Calculated properties

Formula; Space group; Case; Theory; Result
CuC2NH2Br; P-1; -2.4% biaxial strain in the (010) plane; HSE06+D3(BJ); theoretical bandgap energy 2.15 eV
Sn3ZnSe4; Amm2; on the lattice of Cd3ZnSe4; optB86b-vdW; density of states within about 0.2 eV of the Fermi energy 0.249 states/eV per atom
monoclinic Cu2MnSnTeSe3; Cm; -; r2SCAN; total magnetic moment per atom 0.62 Bohr magnetons per atom
orthorhombic Zr2Co2Sn; Cmmm; -; PBEsol+SOC; density of states within about 0.2 eV of the Fermi energy 0.907 states/eV per atom